First-principles data

- free-standing Hf$_{0.5}$Zr$_{0.5}$O$_{2}$ slab (parent phase: monoclinic P21/c, orientation: (011), cation layers: 8), alternating Hf/Zr layers, 3 substitution(s) of 2 F for one O per 38 Å² cell on each side: r2SCAN+rVV10 (remark: not checked against measurements) average bond length of 3-fold coordinated surface O 2.08 Å, average q$_{Bader}$ of surface O bound to 3 cations -1.30 e